DFT results

Crystal	Method	Al–O bond distance (reacting bond, first reactant) [Å]	Mayer bond order of the reacting Al-O bond in the first reactant	Al partial charge in the first reactant (Hirshfeld scheme) [e]	Length of the reacting In–C bond in the second reactant [Å]	Mayer bond order of the second reactant's reacting indium–carbon bond	Hirshfeld charge on In in the second reactant [e]
gas-phase ligand exchange Al(CH3CH(CH3)O)(CH3)2 + In(CH3)3 → Al(CH3)3 + In(CH3CH(CH3)O)(CH3)2	ωB97X-D3(BJ)	1.70	1.14	0.61	2.15	1.03	0.60